[DD-RSH-CAM] ordered PbZr0.5Ti0.5O3 (R3m, rhombohedral), zinc atom occupying a titanium lattice site (ZnTi) (remark: this charge state isn't settled): nearest-neighbour distance dNN of Zn (neighbour: O), charge +2 = 1.95 Å, Zn dopant offset from the lattice site at q = +2 = 0.20 Å, nearest-neighbour distance dNN of Zn (neighbour: O), charge -2 = 2.04 Å, Zn dopant offset from the lattice site at q = -2 = 0.02 Å